Computed values

The point defect Ca_La in GaIr₄La₂Si₃ (space group C222, orthorhombic) (1 in 6) was studied in HSE, where its electronic density of states near the Fermi level (within about 0.4 eV) equals 0.398 states/eV per atom.